Task: estimate the r²SCAN+rVV10 result for a loss peak (mostly the bend of OH bonded to Si) in the infrared difference spectrum (after less before, reacting groups only, field normal to the surface, 20 cm-1 line width) of the step O-H* + (O)2Hf(C5H5)(NMe2)* → (O)3Hf(C5H5)* + HNMe2 (earlier: HfCp(NMe2)3 binds at O-H and loses NMe2 as HNMe2, then the grafted group loses NMe2 as HNMe2 to another O-H) on amorphous SiO2 surface with 4.1 OH groups per nm² (1.5 nm² per periodic cell) (remark: such values missed their lab check in r2SCAN+rVV10; one small patch, and a learned potential made the glass; the product may have lower forms).
Answer: harmonic wavenumber 1141 cm-1